Calculated properties

The reaction Al* + 3 F* + 2 SiH4(g) → Al vacancy + AlH2F(g) + 2 SiH3F(g) at a top Al atom (originally bonded to 5 F) on α-AlF3(01-12) at its fivefold site (1.92 nm² cell) was studied in ωB97M-V//r2SCAN+rVV10 (remark: r2SCAN+rVV10 missed its lab check on which materials etch), where its ΔE_overall per atom removed equals 6.52 eV.

Within r2SCAN+rVV10, the reaction Hf* + 4 F* + Si(CH3)3(OCH3)(g) → Hf vacancy + HfF3(OCH3)(g) + SiF(CH3)3(g) at a top Hf atom (originally bonded to already come out onto the surface, 6.3 Å from its site, and has 6 F) on fluorinated monoclinic HfO2(-111), with 18.3 F per nm² (in a rebuilt form of the surface, 1.31 nm² cell) (remark: this method missed its lab check on which materials etch; the surface has many rebuilt forms, and lower ones may exist; the surface is metastable, as it has a lower form) is found to have a ΔE_overall per atom removed of 2.67 eV.

Within RPBE//r2SCAN+rVV10, the reaction Al* + 3 F* + 2 SiCl4(g) → Al vacancy + AlFCl2(g) + 2 SiFCl3(g) at a top Al atom (originally bonded to 3 O and 3 F) on (0001) surface of fluorinated α-Al2O3, 15.3 F atoms/nm² (1.37 nm² cell) (remark: r2SCAN+rVV10 missed its lab check on which materials etch) is found to have a ΔE_overall per atom removed of 1.93 eV.

The etch reaction ZrF4(s) + 3 HCOOH(g) → ZrF(HCOO)3(g) + 3 HF(g) of ZrF4 (bulk) [C2/c] was studied in HSE06-D3(BJ)//r2SCAN+rVV10 (remark: only r2SCAN+rVV10 has a lab check's verdict), where its ΔE_overall per atom removed equals 2.89 eV.

The reaction Zn* + 2 F* + 2 HBr(g) → Zn vacancy + ZnBr2(g) + 2 HF(g) at a top Zn atom (originally bonded to 4 F and 1 O) on fluorinated wurtzite ZnO(10-10) with 11.9 F/nm² (1.34 nm² cell) was studied in ωB97M-V//r2SCAN+rVV10 (remark: r2SCAN+rVV10 missed its lab check on which materials etch; the surface is metastable, as it has a lower form), where its ΔE_overall per atom removed equals 0.97 eV.

The reaction Hf* + 4 F* + 2 CH3OH(g) → Hf vacancy + HfF2(OCH3)2(g) + 2 HF(g) at a top Hf atom (originally bonded to 6 F) on amorphous-phase HfF4 (1.39 nm² cell) was studied in HSE06-D3(BJ)//r2SCAN+rVV10 (remark: r2SCAN+rVV10 missed its lab check on which materials etch; one site of one small amorphous model), where its ΔE_overall per atom removed equals 3.44 eV.